Crystal, Symmetry, Case, Functional, Remark, Result
Cs3TeO4F, P-43m, "substitutional Cl impurity at the O site, 1 in 16", r2SCAN meta-GGA, -, lattice constant a 6.262 Å; mean distance from the doped site to its nearest neighbour 2.769 Å; change in volume per atom 3.980 %
Hf4MoPd3, P4/mmm, "neutral Mo-on-Hf antisite (8-fold site), 32-atom cell, from the pure elements", PET-MAD-S 1.6 (machine-learned potential), -, formation energy 1.6 eV
Ba4Ga, I4/m, "(101) surface, 11.6 Å film", r2SCAN meta-GGA, -, surface energy 0.5 J/m²
Ag2CoAlF7, Imma, "Cl substituting for F (next to 2 Co), 1 in 28", r2SCAN meta-GGA, doubtful: two programs disagree under PBEsol, calculated widest gap near the Fermi level 1.250 eV; calculated gap between filled and empty levels 1.250 eV
Cd2Zn6SeSTe6, Cm, -, DFT (PBEsol), -, formation energy -0.5 eV per atom
Zr3RuZn2(10-10) surface, P-3m1, 15.9 Å film, DFT-LDA, doubtful: it includes the strain energy of another functional's geometry, surface energy 2.0 J/m²
BiIO4, Pca21, -, MACE-MPA-0+D3(BJ) (machine-learned potential), -, formation energy -1.1 eV per atom
SnGe6, P-1, -, r2SCAN meta-GGA, -, calculated gap between filled and empty levels 0.000 eV